Calculated properties

At the PBEsol+SOC level, cubic MnSn4 [Im-3m, no. 229] shows a magnetization M of 0.66 μ_B/atom.
According to AM05, monoclinic La2CrMoO8 [C2, no. 5] (+2% strain applied along the [001] axis) has a magnetization M of 0.17 μ_B/atom.
According to HISS, defect chalcopyrite CoGa2S4 has a magnetization M of 0.43 μ_B/atom.
At the r2SCAN meta-GGA level, half-Heusler MnCoTe (-1.5% strain applied along the [111] axis) shows a magnetization M of 1.33 μ_B/atom.